Calculated properties

rutile stannic oxide (#136), Al_Sn–Sb_Sn complex, charge +1, spin 1/2, about C1 symmetry, nucleus: Sn with 6 O at 2.06 to 2.11 Å, 3.67 Å from the atom with the most spin
functional: HSE
remark: the isotropic part lacks core polarization
¹¹⁹Sn isotropic hyperfine parameter: 18.1 MHz
anisotropic ¹¹⁹Sn hyperfine coupling constant b (A∥ = a + 2b): -0.45 MHz

monoclinic HfO2 (P21/c), Sn on Hf's site next to interstitial O, charge +1, spin 1/2, about C1 symmetry, nucleus: Sn with 7 O at 2.03 to 2.40 Å, part of the defect, 2.84 Å from the atom with the most spin
functional: DD-PBE0 on HSE06 geometries
remark: the isotropic part lacks core polarization
¹¹⁹Sn isotropic hyperfine parameter: -10.7 MHz
anisotropic ¹¹⁹Sn hyperfine coupling constant b (A∥ = a + 2b): -6.15 MHz